Q: What does PBEsol give for YTiNbIr2 (space group I-4m2)?
A: The elastic constant C33 is 243.2 GPa, the elastic constant C44 is 42.69 GPa, the Poisson's ratio (Hill average) is 0.364, the longitudinal speed of sound in a polycrystal is 4.750 km/s, the transverse speed of sound in a polycrystal is 2.193 km/s and the elastic Debye temperature is 273.7 K.

Q: What does HSE06 give for AlC<sub>3</sub>Hf<sub>2</sub>Ta<sub>2</sub> (space group P6<sub>3</sub>/mmc, hexagonal)?
A: The elastic constant C33 is 400.1 GPa, the elastic constant C44 is 175.4 GPa and the Poisson's ratio (Hill average) is 0.194.

Task: estimate the PBEsol result for CuGa<sub>3</sub>Ir<sub>4</sub> (space group I4/mmm, tetragonal).
Answer: elastic constant C33 357.4 GPa, elastic constant C44 117.2 GPa, Poisson's ratio (Hill average) 0.326, longitudinal speed of sound in a polycrystal 4.901 km/s, transverse speed of sound in a polycrystal 2.491 km/s and elastic Debye temperature 349.6 K

Q: What does PBEsol give for In<sub>5</sub>N<sub>4</sub>P (space group R3m, rhombohedral)?
A: The elastic constant C33 is 208.0 GPa, the elastic constant C44 is 32.62 GPa, the Poisson's ratio (Hill average) is 0.342, the Vickers hardness (empirical estimate) is 5.996 GPa, the longitudinal speed of sound in a polycrystal is 5.090 km/s and the transverse speed of sound in a polycrystal is 2.492 km/s.

Task: estimate the HSE06 result for Al<sub>2</sub>Ni<sub>2</sub>Zn (space group P4/mbm, tetragonal).
Answer: elastic constant C33 208.7 GPa, elastic constant C44 97.59 GPa and Poisson's ratio (Hill average) 0.259

Q: What does PBEsol give for Hf2ZrNbN4 (space group R-3m)?
A: The elastic constant C33 is 439.1 GPa, the elastic constant C44 is 217.4 GPa, the Poisson's ratio (Hill average) is 0.260, the longitudinal speed of sound in a polycrystal is 6.803 km/s, the transverse speed of sound in a polycrystal is 3.877 km/s and the elastic Debye temperature is 572.0 K.

Q: What does PBEsol give for AlCdSSb (space group R3m, rhombohedral)?
A: The elastic constant C33 is 100.9 GPa, the elastic constant C44 is 19.64 GPa, the Poisson's ratio (Hill average) is 0.311, the longitudinal speed of sound in a polycrystal is 4.351 km/s, the transverse speed of sound in a polycrystal is 2.277 km/s and the elastic Debye temperature is 253.3 K.

Task: estimate the PBEsol result for ordered YAs<sub>0.2</sub>Sb<sub>0.8</sub> (space group I4/mmm, tetragonal).
Answer: elastic constant C33 169.0 GPa, elastic constant C44 25.38 GPa, Poisson's ratio (Hill average) 0.254, longitudinal speed of sound in a polycrystal 4.474 km/s, transverse speed of sound in a polycrystal 2.568 km/s and elastic Debye temperature 280.8 K

Q: What does PBEsol give for InS<sub>4</sub>Sc<sub>8</sub> (space group I4/m, tetragonal)?
A: The elastic constant C33 is 154.3 GPa, the elastic constant C44 is 52.54 GPa, the Poisson's ratio (Hill average) is 0.293, the longitudinal speed of sound in a polycrystal is 5.918 km/s, the transverse speed of sound in a polycrystal is 3.203 km/s and the elastic Debye temperature is 392.0 K.

Task: estimate the PBEsol result for Ru<sub>5</sub>ScV<sub>4</sub> (space group P4/mmm, tetragonal).
Answer: elastic constant C33 335.9 GPa, elastic constant C44 101.2 GPa, Poisson's ratio (Hill average) 0.325, longitudinal speed of sound in a polycrystal 6.322 km/s, transverse speed of sound in a polycrystal 3.222 km/s and elastic Debye temperature 449.7 K

Task: estimate the PBEsol result for AuGa<sub>2</sub>Pt (space group P-3m1, trigonal).
Answer: elastic constant C33 307.5 GPa, elastic constant C44 47.84 GPa and Poisson's ratio (Hill average) 0.415

Q: What does PBEsol give for Cu<sub>2</sub>Ti<sub>3</sub> (space group I4/mmm, tetragonal)?
A: The elastic constant C33 is 175.3 GPa, the elastic constant C44 is 88.33 GPa, the Poisson's ratio (Hill average) is 0.316, the longitudinal speed of sound in a polycrystal is 5.841 km/s, the transverse speed of sound in a polycrystal is 3.029 km/s and the elastic Debye temperature is 415.1 K.
Experiment gives Cu0.4Ti0.6 (alloy, amorphous) a Debye temperature of 306 K (calorimetric, melt-spun ribbon, from low-temperature T^3 term, pulse calorimetry).